DFT results

Task: estimate the PBEsol result for a thin film exposing the (010) face of Ca3 Cu1 Pd1 (roughly 8 angstroms thick, using the ordered phase's crystallographic axes, outermost calcium atoms replaced by barium).
Answer: mean distance to the nearest neighbour 2.789 Å, height between the outermost atoms 7.994 Å and distance from a replaced site to the nearest atom of the rest of the film 3.019 Å

Task: estimate the HSE06 result for the (100) surface of O4 S1 Te1 (Ima2) (t_film = 9.9 Å).
Answer: mean distance to the nearest neighbour 1.639 Å, distance between the film's outermost nuclei 8.513 Å and shortest distance between two atoms 1.450 Å

Q: What does r²SCAN give for the (110) surface of β-PbO2 (P4_2/mnm) (t_film = 7.1 Å)?
A: The mean distance to the nearest neighbour is 2.126 Å, the distance between the film's outermost nuclei is 6.660 Å and the shortest distance between two atoms is 2.095 Å.

Task: estimate the r²SCAN result for the (010) surface of Co1 Ta5 (Cmmm) (t_film = 13.3 Å).
Answer: mean distance to the nearest neighbour 2.658 Å, distance between the film's outermost nuclei 11.09 Å and shortest distance between two atoms 2.514 Å

Task: estimate the r²SCAN result for the (010) surface of Ir5Pt (Cmmm) (17.3 Å film).
Answer: mean distance to the nearest neighbour 2.679 Å, distance between the film's outermost nuclei 15.33 Å and shortest distance between two atoms 2.660 Å

Task: estimate the PBEsol result for a thin film exposing the (100) face of O2 Sr1 (≈10 Å thick, O → Se substitution at the outermost O sites).
Answer: mean distance to the nearest neighbour 1.954 Å, height between the outermost atoms 10.08 Å and distance from a replaced site to the nearest atom of the rest of the film 1.934 Å

Task: estimate the r²SCAN result for the (110) surface of Ga6 La2 Ni1 (Fm-3m) (t_film = 12.5 Å).
Answer: mean distance to the nearest neighbour 2.613 Å, distance between the film's outermost nuclei 11.91 Å and shortest distance between two atoms 2.314 Å

Task: estimate the r²SCAN result for the (110) surface of Ga1 Ni1 Pd1 Ti1 (F-43m) (t_film = 6.4 Å).
Answer: mean distance to the nearest neighbour 2.529 Å, distance between the film's outermost nuclei 4.291 Å and shortest distance between two atoms 2.447 Å

Task: estimate the r²SCAN result for the (11-20) surface of Hf1 P2 Y1 (R-3m) (t_film = 3.8 Å).
Answer: mean distance to the nearest neighbour 2.523 Å, distance between the film's outermost nuclei 2.184 Å and shortest distance between two atoms 2.468 Å

Task: estimate the r²SCAN result for the (100) surface of GaAl4N2P3 (I-4m2) (3.6 Å film).
Answer: mean distance to the nearest neighbour 2.007 Å, distance between the film's outermost nuclei 7.356 Å and shortest distance between two atoms 1.805 Å

Q: What does r²SCAN give for the (100) surface of Mo5 Nb2 Ta1 (I4/mmm) (t_film = 9.0 Å)?
A: The mean distance to the nearest neighbour is 2.688 Å, the distance between the film's outermost nuclei is 6.715 Å and the shortest distance between two atoms is 2.613 Å.

Q: What does r²SCAN give for the (010) surface of arsenopyrite-type IrN2 (t_film = 7.3 Å)?
A: The mean distance to the nearest neighbour is 1.590 Å, the distance between the film's outermost nuclei is 5.807 Å and the shortest distance between two atoms is 1.333 Å.

Task: estimate the r2SCAN+D3(BJ) result for a free-standing 2D crystal of Pd1 Pt2 Se6 (P-31m) (1L).
Answer: mean distance to the nearest neighbour 2.506 Å, height between the outermost atoms 2.659 Å and lattice constant a 6.375 Å

Task: estimate the r²SCAN result for the (001) surface of Ca1 F6 In1 (Fm-3m) (t_film = 8.6 Å).
Answer: mean distance to the nearest neighbour 2.088 Å, distance between the film's outermost nuclei 8.617 Å and shortest distance between two atoms 2.053 Å

Task: estimate the PBEsol result for the (100) surface of Ag1 Br4 Cl1 Pb2 (C2/m) (t_film = 17.8 Å).
Answer: mean distance to the nearest neighbour 2.803 Å, distance between the film's outermost nuclei 17.71 Å and shortest distance between two atoms 2.546 Å

Task: estimate the PBEsol result for the (010) surface of Ca2ZrSnS6 (P21/c) (7.0 Å film).
Answer: mean distance to the nearest neighbour 2.469 Å, distance between the film's outermost nuclei 6.159 Å and shortest distance between two atoms 2.359 Å

Task: estimate the HSE06 result for the (100) surface of As1 Sb1 Sr3 (Pmmn) (t_film = 7.1 Å).
Answer: mean distance to the nearest neighbour 3.134 Å, distance between the film's outermost nuclei 6.411 Å and shortest distance between two atoms 3.037 Å

Task: estimate the r²SCAN result for the (100) surface of Hf3 Sb1 (I-4) (t_film = 11.1 Å).
Answer: mean distance to the nearest neighbour 2.874 Å, distance between the film's outermost nuclei 10.86 Å and shortest distance between two atoms 2.792 Å

Task: estimate the PBEsol result for the (001) surface of Co2 Cr1 Ir1 (Cmcm) (t_film = 8.0 Å) (remark: doubtful).
Answer: mean distance to the nearest neighbour 2.438 Å, distance between the film's outermost nuclei 6.031 Å and shortest distance between two atoms 2.424 Å

Q: What does r²SCAN give for the (10-10) surface of Ca6Sn2O (P-3m1) (11.9 Å film)?
A: The mean distance to the nearest neighbour is 2.619 Å, the distance between the film's outermost nuclei is 10.01 Å and the shortest distance between two atoms is 2.335 Å.

Q: What does HSE06 give for the (010) surface of K1 O1 Tl1 (C2/m) (t_film = 7.2 Å)?
A: The mean distance to the nearest neighbour is 2.388 Å, the distance between the film's outermost nuclei is 6.022 Å and the shortest distance between two atoms is 2.216 Å.

Task: estimate the HSE06 result for the (110) surface of Ca2MgPAs (Cmc21) (12.2 Å film).
Answer: mean distance to the nearest neighbour 2.636 Å, distance between the film's outermost nuclei 11.53 Å and shortest distance between two atoms 2.466 Å

Q: What does PBEsol give for the (010) surface of In5 Se1 (Cm) (t_film = 3.8 Å)?
A: The mean distance to the nearest neighbour is 2.852 Å, the distance between the film's outermost nuclei is 3.160 Å and the shortest distance between two atoms is 2.809 Å.

Q: What does r²SCAN give for the (010) surface of ordered Ta0.5Nb0.5W3 (Imm2) (t_film = 6.7 Å)?
A: The mean distance to the nearest neighbour is 2.713 Å, the distance between the film's outermost nuclei is 4.546 Å and the shortest distance between two atoms is 2.679 Å.

Task: estimate the r²SCAN result for the (10-11) surface of Ca4S3 (R-3m) (6.8 Å film).
Answer: mean distance to the nearest neighbour 2.646 Å, distance between the film's outermost nuclei 6.336 Å and shortest distance between two atoms 2.563 Å

Q: What does r²SCAN give for the (11-20) surface of Ga1 Ti1 Zn1 (P-6m2) (t_film = 16.7 Å)?
A: The mean distance to the nearest neighbour is 2.561 Å, the distance between the film's outermost nuclei is 15.16 Å and the shortest distance between two atoms is 2.399 Å.

Q: What does r²SCAN give for the (110) surface of La3 Pd1 (Cmcm) (t_film = 3.7 Å)?
A: The mean distance to the nearest neighbour is 3.078 Å, the distance between the film's outermost nuclei is 3.198 Å and the shortest distance between two atoms is 3.018 Å.

Q: What does r2SCAN+D3(BJ) give for a free-standing 2D crystal of Bi1 Sb1 Te3 (P2_1/m) (2-layer-thick film)?
A: The mean distance to the nearest neighbour is 3.016 Å, the height between the outermost atoms is 17.93 Å and the mean spacing of the layers is 10.46 Å.

Q: What does r²SCAN give for the (11-20) surface of TaNbN2 (P-6m2) (5.9 Å film)?
A: The mean distance to the nearest neighbour is 2.107 Å, the distance between the film's outermost nuclei is 4.241 Å and the shortest distance between two atoms is 2.035 Å.

Q: What does r²SCAN give for the (101) surface of ordered MgIn0.8Al0.2 (P4/mmm) (t_film = 9.4 Å)?
A: The mean distance to the nearest neighbour is 3.021 Å, the distance between the film's outermost nuclei is 8.937 Å and the shortest distance between two atoms is 2.809 Å.

Q: What does r²SCAN give for the (110) surface of Cd1 Sb2 Sn1 (I-42d) (t_film = 4.6 Å)?
A: The mean distance to the nearest neighbour is 2.756 Å, the distance between the film's outermost nuclei is 3.349 Å and the shortest distance between two atoms is 2.741 Å.

Task: estimate the rVV10 result for a sheet of MgZnBi (C2/m) (1 layer).
Answer: mean distance to the nearest neighbour 2.778 Å, height between the outermost atoms 4.586 Å and lattice constant a 4.883 Å